DFT results

r2SCAN meta-GGA run on Nb2CP MAX phase, niobium-site molybdenum, 1/16 substitution finished: a = 3.300 Å, c = 11.52 Å, average of the 3 shortest interatomic distances from the doping site = 2.193 Å, atomic volume change ΔΩ/Ω0 = -0.472 %
r2SCAN meta-GGA run on InNbO4 (P2/c), W substituting for Nb, 1 in 4 finished: a = 4.869 Å, cell parameter along the b axis = 5.806 Å, c = 5.142 Å, average of the 6 shortest interatomic distances from the doping site = 1.984 Å, atomic volume change ΔΩ/Ω0 = -0.129 %
DFT (PBEsol) run on In2NAs (P3m1) finished: a = 3.860 Å, c = 6.577 Å, crystal density = 6.232 g/cm³, average distance from each atom to its closest neighbor = 2.289 Å, shortest interatomic distance d_min = 2.160 Å
DFT (PBE) run on ordered Zr0.5Ti0.5Si (Pmn2_1) finished: a = 3.728 Å, cell parameter along the b axis = 6.767 Å, c = 5.183 Å, crystal density = 4.960 g/cm³, average distance from each atom to its closest neighbor = 2.545 Å, shortest interatomic distance d_min = 2.443 Å
DFT (PBE) run on ordered InAs0.75P0.25 (P-43m), phosphorus-site germanium, 1/4 substitution finished: a = 6.150 Å, average of the 4 shortest interatomic distances from the doping site = 2.650 Å, atomic volume change ΔΩ/Ω0 = 0.781 %
r2SCAN meta-GGA run on ordered ZnS0.5Te0.5 (P3m1) finished: a = 4.076 Å, c = 13.31 Å
DFT (PBEsol) run on hcp nickel finished: a = 2.444 Å, c = 4.020 Å, crystal density = 9.375 g/cm³, average distance from each atom to its closest neighbor = 2.444 Å, shortest interatomic distance d_min = 2.444 Å [measured: a = 2.5, c = 4.09 Å (α, hcp); Ni (Fm-3m): density 8.9 g/cm³ (fibre)]
DFT (PBEsol) run on Mg6CrZnO8 (P4/mmm), oxygen-site nitrogen (next to 4 Mg and 2 Zn), 1/16 substitution finished: a = 4.223 Å, c = 8.515 Å, average of the 6 shortest interatomic distances from the doping site = 2.061 Å, atomic volume change ΔΩ/Ω0 = -0.585 %
DFT (PBEsol) run on PtCuSn2 (Pnnm) finished: a = 5.213 Å, cell parameter along the b axis = 7.029 Å, c = 4.170 Å, crystal density = 10.78 g/cm³, average distance from each atom to its closest neighbor = 2.639 Å, shortest interatomic distance d_min = 2.606 Å
DFT (PBE) run on HfTaSi (Fmmm) finished: a = 5.154 Å, cell parameter along the b axis = 8.821 Å, c = 9.126 Å
DFT (PBEsol) run on gallium selenide (GaSe), 2D sheet finished: a = 3.755 Å, distance between the outermost atomic planes = 4.809 Å
DFT (PBEsol) run on TaNbP2 (Imm2), Ti substituting for Ta, 11.1% Ti finished: a = 3.301 Å, cell parameter along the b axis = 3.319 Å, c = 11.30 Å, average of the 6 shortest interatomic distances from the doping site = 2.497 Å, atomic volume change ΔΩ/Ω0 = -0.146 %